Calculated properties

gas-phase ion-pair formation e⁻ + SbMe2(OiPr) → SbMe2⁻ + OiPr⁺ (rearranged) + e⁻ by B2GP-PLYP-D3(BJ)//ωB97X-D3(BJ) (remark: not checked against measurements) → thermochemical threshold energy at 0 K 7.88 eV
AlP (F-43m) with Te on 1.56% of the P sites (3.8×10²⁰ cm⁻³), periodic array of neutral dopants, at the undoped r2SCAN lattice, no spin-orbit coupling by LAK on r2SCAN geometries (remark: the same calculation in HSE06 missed its lab check) → calculated change in the band gap on doping (between the host-like band edges) -0.016 eV
α-alumina (R3̄c), substitutional Mg impurity at the Al site paired with a substitutional Ca impurity at the Al site (Mg_Al–Ca_Al), charge -1, spin 1/2, about C1 symmetry, nucleus: O with 2 Al at 1.85 to 1.92 Å, 1 Mg at 1.99 Å and 1 Ca at 2.12 Å, with the most spin by HSE06 hybrid DFT → isotropic ¹⁷O hyperfine coupling a -71.1 MHz, axial ¹⁷O hyperfine coupling b (A∥ = a + 2b) -81.8 MHz, quadrupole coupling eQVzz/h of ¹⁷O -8.42 MHz, field-gradient asymmetry η 0.57, net spin on the atom (in its Voronoi cell) 0.497 electrons, net s spin on the atom (in its PAW sphere) 0.012 electrons
CH3CCH adsorbed on Ir(100) by detailed balance with unit sticking on optB88-vdW//rev-vdW-DF2 (remark: the same calculation in rev-vdW-DF2 missed its lab check on binding energies) → log10 of the desorption rate constant in s⁻¹ (200 °C) -19.5, log10 of the desorption rate constant in s⁻¹ (300 °C) -13.0, log10 of the desorption rate constant in s⁻¹ (400 °C) -8.5
zinc-blende CdTe (F-43m), Pd on Cd's site, net spin 3 μB at charge +1 and 2 μB at charge 0 by DD-r2SCAN (remark: such values missed their lab check) → vertical emission energy if radiative (electron capture at charge +1) 1.31 eV, vertical photoionization energy (electron release from charge 0) 1.73 eV, vertical emission energy if radiative (hole capture at charge 0) 0.06 eV, vertical photoionization energy (hole release from charge +1) 0.49 eV
β-Si₃N₄(0001) with 6.0 NH₂/nm² and 6.0 NH/nm², those unreacted N-H bonds that were held in place (23 per cell) around the step N-Hf(NH2)(NEtMe)2* + NH3 → N-Hf(NH2)2(NEtMe)* + HNEtMe (earlier: Hf(NEtMe)4 binds at N-H and loses NEtMe as HNEtMe, then NH3 replaces the grafted group's NEtMe with NH2, releasing HNEtMe), lateral cell size 1.5 nm² by finite-field PBEsol (remark: not checked against measurements; each bond is taken as a local mode) → summed infrared intensity of their stretches (before the step, field normal to the surface) 296 km/mol
antipolar orthorhombic (Pbca) HfO2 with Sc on 6.25% of the cation sites and compensating vacancies on 1.56% of the O sites, clamped to the polar phase's (001) plane at +2% biaxial strain, in its own lowest orientation, one quasi-random Hf30Sc2O63 cell by DFT-LDA (remark: not checked against measurements) → shortest edge of the pseudocubic cell 4.876 Å, middle edge of the pseudocubic cell 5.076 Å, longest edge of the pseudocubic cell 5.278 Å
amorphous HfO₂ with 6.7 OH/nm², band of the O-H stretch of hydrogen-bonded OH bonded to two Hf (the higher in wavenumber of 2 such; one mode per cell) at the reacting site after the step O-HfCl3* + H2O → O-HfCl2(OH)* + HCl (earlier: HfCl4 binds at O-H and loses Cl as HCl), lateral cell size 1.2 nm² by rev-vdW-DF2 (remark: not checked against measurements; one small patch, and a learned potential made the glass; the product may have lower forms) → infrared intensity (per cell, field normal to the surface) 28 km/mol
AlH2(C5H5)(ads) → AlH(C5H5)(ads) + H(ads) on CoAl(110) with mixed Al/Co termination by harmonic transition-state theory on rev-vdW-DF2 (remark: this method missed its lab check on barriers; an adsorbate's ring lies on the surface, and has nearly left its metal) → log10 of the forward rate constant in s⁻¹ (200 °C) 12.9, log10 of the forward rate constant in s⁻¹ (300 °C) 13.0, log10 of the forward rate constant in s⁻¹ (400 °C) 13.0, log10 of the backward rate constant in s⁻¹ (300 °C, per site at unit coverages) 12.0
alpha-quartz silica (P3₂21), substitutional Ge impurity at the Si site paired with a substitutional C impurity at the O site (Ge_Si–C_O), lowest-energy configuration for each charge state by r2SCAN meta-GGA (remark: the supercell may bias an open shell's anisotropy; not checked against measurements) → lowest principal value of the elastic dipole (positive if it expands the crystal) (charge 0) -0.2 eV, middle principal value of the elastic dipole (positive if it expands the crystal) (charge 0) 1.6 eV, highest principal value of the elastic dipole (positive if it expands the crystal) (charge 0) 8.4 eV
a-InGaZnO₄ (low density, 5.53 g/cc), O atom (of those within 4 Å) whose 1s level changes most at an O vacancy (charge 0) by LAK with a full core hole on r2SCAN geometries (remark: such values missed their lab check; a learned potential made the glass; some sites may ionize in a larger cell; some sites include a lasting rearrangement of the glass) → onset of the O K-edge absorption (where the cross-section reaches 0.25 Mb, with 1 eV broadening, calibrated to ZnO's measured peak, mean over 32 sites) 531.81 eV, onset of the O K-edge absorption (where the cross-section reaches 0.25 Mb, with 1 eV broadening, calibrated to ZnO's measured peak, lowest of 32 sites) 530.85 eV, onset of the O K-edge absorption (where the cross-section reaches 0.25 Mb, with 1 eV broadening, calibrated to ZnO's measured peak, highest of 32 sites) 532.72 eV, scatter (1σ) of the onset of the O K-edge absorption (over 32 sites) 0.50 eV, onset of the O K-edge absorption (where the cross-section reaches 0.25 Mb, with 1 eV broadening, calibrated to ZnO's measured peak, mean over the 5 sites where it's bonded to 2 Ga and 1 Zn) 532.27 eV, onset of the O K-edge absorption (where the cross-section reaches 0.25 Mb, with 1 eV broadening, calibrated to ZnO's measured peak, mean over the 5 sites where it's bonded to 2 In and 1 Ga) 531.46 eV
amorphous InGaZnO_x (In/Ga/Zn molar ratio 2/1/1), Zn atom (neighbours O at 1.89, 1.91 and 2.06 Å; H at 1.66 Å; nearest metal In at 2.88 Å; 1.66 Å from the defect) at an O vacancy with one H 3.4 Å away (charge -1; as H on metal; the missing O was bonded to 3 In and 1 Zn; the metals nearest to the vacant site are Ga at 1.6 Å, In at 1.7 Å, In at 2.4 Å, Zn at 3.0 Å and In at 3.6 Å) by HSE06 on r2SCAN geometries (remark: such values missed their lab check; a learned potential made the glass; metals trap two of the electrons, and in HSE06 such forms are almost never as stable as charge +1) → quadrupole coupling C_Q of ⁶⁷Zn -25.7 MHz, field-gradient asymmetry η 0.69
4H-silicon carbide (P6₃mc), Ta at an interstitial site (Taᵢ), 4H polytype, charge +2, spin 1/2, about Cs symmetry, nucleus: C with 4 Si at 1.77 to 1.90 Å, 4.09 Å from the atom with the most spin, mean of 2 alike by r2SCAN on HSE06 geometries → net spin on the atom (in its Voronoi cell) 0.011 electrons
wurtzite AlN (P63mc), Ge on Al's site next to interstitial N, charge -2, Cs symmetry by HSE06 at r2SCAN's lattice → bond length N-Ge (at the defect) 1.766 Å
Pt(CH₃)₂(CO)₂(ads) → Pt(CH₂)(CH₃)(CO)₂(ads) + H(ads) on the Pt(111) surface by r2SCAN+rVV10//rev-vdW-DF2 (remark: this method puts whole depositions too far uphill; a bond is so stretched that an adsorbate may be little more than its pieces; a ligand is bound by another atom than usual) → reaction energy (each species adsorbed separately) -0.58 eV
clean Cu(100), ordered monolayer of the amine C10H6F17N (R-NH2 → RNH2*, R = 1H,1H,2H,2H-perfluorodecyl), coverage 3.16 molecules nm⁻², 1 per surface cell by r2SCAN+rVV10 on rev-vdW-DF2 geometries (remark: this kind of calculation missed its lab check; such changes were mostly too negative) → change in work function on coating -0.82 eV